With r²SCAN molecular dynamics, we obtain for one impact of a neutral 14.3 eV Xe atom on bare Pt(111) surface (incident angle 45° (0° = normal), undeflected path 1.61 Å from one Pt and 1.20 Å from a second, both in the top layer, sample at 0 K, depths referenced to the topmost host atom, negative outward) (remark: one trajectory, not a mean) an instantaneous penetration depth of the projectile at 90.1 fs of -1.66 Å, an instantaneous penetration depth of the projectile at 104.3 fs of -1.54 Å, an instantaneous penetration depth of the projectile at 128.4 fs of -1.71 Å, an instantaneous penetration depth of the projectile at 186 fs of -2.78 Å, an instantaneous penetration depth of the projectile at 242.2 fs of -3.95 Å and an instantaneous penetration depth of the projectile at 279.9 fs of -4.73 Å.